DFT results

| crystal | symmetry | functional | enthalpy of mixing ΔH_mix from the Cmcm end members AgSe2TaO7 and AgS2TaO7 [meV atom⁻¹] |
|---|---|---|---|
| Ag2SeS3Ta2O14 | Pm | HSE06+D3 | 0.707 |